Calculated properties

We ran PBEsol on HSE06 geometries on a Pt-on-Ga substitution in β-Ga2O3 (C2/m, monoclinic) (charge 0, spin 1/2, on the Ga site with 6 O at a mean 2.00 Å, about C1 symmetry, nucleus: Pt with 6 O at 2.01 to 2.29 Å, part of the defect and with the most spin) (remark: transition-metal guests' couplings missed their lab check; the orbital term is left out, and may be large) and found that its axial ¹⁹⁵Pt hyperfine coupling b (A∥ = a + 2b) is 249 MHz. We ran r²SCAN on HSE06 geometries on substitutional Pt in cubic diamond (C) (charge -2, spin 1, about C3v symmetry, nucleus: Pt with 7 C at 1.89 to 2.52 Å, part of the defect and with the most spin) (remark: transition-metal guests' couplings missed their lab check; the ground state is unsure; the orbital term is left out, and may be large; in a test radical the isotropic part was over 25% off the all-electron value) and found that its axial ¹⁹⁵Pt hyperfine coupling b (A∥ = a + 2b) is -213 MHz. We ran PBEsol on HSE06 geometries on a Pt interstitial defect in 4H-SiC (4H polytype, charge +1, spin 1/2, about C1 symmetry, nucleus: Pt with 3 C at 1.93 to 2.18 Å and 4 Si at 2.14 to 2.53 Å, part of the defect, 1.93 Å from the atom with the most spin) (remark: transition-metal guests' couplings missed their lab check; the orbital term is left out, and may be large) and found that its axial ¹⁹⁵Pt hyperfine coupling b (A∥ = a + 2b) is -85.4 MHz.